First-principles data

Within DFT-r2SCAN, the ZrPtIn (110) surface (F-43m) (4.5 Å thin film) is found to have a surface formation energy of 1.49 J/m^2.
the MgTi4O8 (001) surface (F-43m) (4.2 Å thin film) was studied in PET-OMat-S (machine-learned potential), where its surface formation energy equals 0.65 J/m^2.
Within MACE-MPA-0 (machine-learned potential), the ZrAuCu (11-20) surface (P-6m2) (11.2 Å thin film) is found to have a surface formation energy of 1.54 J/m^2.
Within MACE-MPA-0 (machine-learned potential), the (100) surface of SrNiGe2 (Cmmm) (10.3 Å film) is found to have a surface formation energy of 0.81 J/m^2.